Calculated properties

| crystal | space group | system | theory | mean atomic volume [Å³ per atom] |
|---|---|---|---|---|
| tetragonal RhMnCaP2 | I-4m2 | under uniaxial strain of +0.5% in the [100] direction | DFT (PBEsol) | 15.0 |